Calculations on GeSiC<sub>3</sub> [No. 8] with OFR2 yield a DOS within ~0.4 eV of E<sub>F</sub> of 0.133 states/eV per atom.

Calculations on Ga<sub>2</sub>In<sub>2</sub>P<sub>3</sub>Sb [No. 8] with PBEsol yield a DOS within ~0.4 eV of E<sub>F</sub> of 0.038 states/eV per atom.